Computed values

| Compound | System | Functional | Remark | Result |
|---|---|---|---|---|
| SiH2Cl2* → SiH2Cl* + Cl* on Si-terminated C54-TiSi2(111) with preadsorbed N(CH3)2 at 3.7 nm⁻² | supercell area of 1.36 nm² | harmonic transition-state theory on rev-vdW-DF2 | this method missed its lab check on clean surfaces' barriers; an adsorbed state may be short-lived; it may split as it lands; the layer rearranges into a higher form than its reference, and a lower one may exist | log10(kf/s⁻¹) at 200 °C 1.2; log10(kf/s⁻¹) at 300 °C 3.0; log10(kf/s⁻¹) at 400 °C 4.2 |
| CH3C(C)CCH(a) → CH3CC(a) + CHC(a) on the ruthenium (0001) surface | - | harmonic transition-state theory on r²SCAN+rVV10//rev-vdW-DF2 | the same calculation in rev-vdW-DF2 missed its lab check on barriers | log10(kf/s⁻¹) at 200 °C 0.6; log10(kf/s⁻¹) at 300 °C 2.9; log10(kf/s⁻¹) at 400 °C 4.5; 300 °C reverse rate constant per site at unit coverages, log10(k/s⁻¹) 1.2 |
| the reaction AlH(CH3)2F* → AlH(CH3)F* + CH3* on Al-terminated Al3Ti(110) | - | harmonic transition-state theory on r²SCAN+rVV10//rev-vdW-DF2 | the same calculation in rev-vdW-DF2 missed its lab check on barriers | log10(kf/s⁻¹) at 200 °C 9.9; log10(kf/s⁻¹) at 300 °C 10.1; log10(kf/s⁻¹) at 400 °C 10.2; 300 °C reverse rate constant per site at unit coverages, log10(k/s⁻¹) 9.3 |
| the reaction CH3CHCHC* → CH2CHCHC* + H* on Ni(111) | - | harmonic transition-state theory on RPBE//rev-vdW-DF2 | - | log10(kf/s⁻¹) at 200 °C 7.0; log10(kf/s⁻¹) at 300 °C 8.0; log10(kf/s⁻¹) at 400 °C 8.7; 300 °C reverse rate constant per site at unit coverages, log10(k/s⁻¹) 7.0 |
| elementary step SiCl4* + * → SiCl3* + Cl* on Mo(321) | - | harmonic transition-state theory on r²SCAN+rVV10//rev-vdW-DF2 | the same calculation in rev-vdW-DF2 missed its lab check on barriers; further bonds break past the saddle | log10(kf/s⁻¹) at 200 °C 12.1; log10(kf/s⁻¹) at 300 °C 12.3; log10(kf/s⁻¹) at 400 °C 12.4; 300 °C reverse rate constant per site at unit coverages, log10(k/s⁻¹) -8.0; reactive sticking coefficient at 300 °C (log10) 0.0 |
| the reaction MoCl5* + SiI3* → MoCl4* + SiClI3* on Si-terminated Mo3Si(110) | - | harmonic transition-state theory on RPBE//rev-vdW-DF2 | - | base-10 logarithm of the per-site forward rate constant in s⁻¹ at 200 °C and unit coverages 1.5; base-10 logarithm of the per-site forward rate constant in s⁻¹ at 300 °C and unit coverages 3.5; base-10 logarithm of the per-site forward rate constant in s⁻¹ at 400 °C and unit coverages 4.8; 300 °C reverse rate constant per site at unit coverages, log10(k/s⁻¹) 3.6 |
| surface decomposition of CH3CHCH* to CH3CCH* + H* on the Si termination of NiSi2(111) | - | harmonic transition-state theory on rev-vdW-DF2 | this method missed its lab check on barriers | log10(kf/s⁻¹) at 200 °C -0.7; log10(kf/s⁻¹) at 300 °C 1.5; log10(kf/s⁻¹) at 400 °C 3.0; 300 °C reverse rate constant per site at unit coverages, log10(k/s⁻¹) 5.3 |
| surface reaction Si2H6(ads) + Cl(ads) → SiH3SiH2(ads) + HCl(ads) on Si-terminated IrSi(011) (lattice parameters b < a < c) | - | harmonic transition-state theory on optB88-vdW//rev-vdW-DF2 | the same calculation in rev-vdW-DF2 missed its lab check on barriers | base-10 logarithm of the per-site forward rate constant in s⁻¹ at 200 °C and unit coverages -1.1; base-10 logarithm of the per-site forward rate constant in s⁻¹ at 300 °C and unit coverages 1.3; base-10 logarithm of the per-site forward rate constant in s⁻¹ at 400 °C and unit coverages 2.9 |